First-principles data

| Compound | Symmetry | Case | Functional | Remark | Result | experimental value |
|---|---|---|---|---|---|---|
| NiAs-type ScTe | P6$_{3}$/mmc, no. 194 | under uniaxial strain of +1.5% in the [11$\bar{2}$0] direction | optB86b-vdW | doubtful | ⟨v$_{F}$⟩ 2.715 10⁵ m/s | - |
| rhombohedral BiFeO3 | R3c | -1% biaxial strain in the (10-10) plane | r2SCAN+rVV10 | - | magnetic moment per atom 0.00 μB per atom | BiFeO3 (perovskite): saturation moment per atom 0.01 μB (in a saturating field, 5 K, weak ferromagnetism of canted antiferromagnet, epitaxial film, SQUID magnetometry) |